DFT results

Ag$_{24}$Sb$_7$PS$_{32}$ (space group Cm), ion: Ag, by: vacancy, directions: 1 / r2SCAN (on a learned potential's structures, which DFT didn't relax again where its forces were small, with any size correction from that potential's own relaxations) / migration barrier for Ag by vacancies along the easiest path 0.43 eV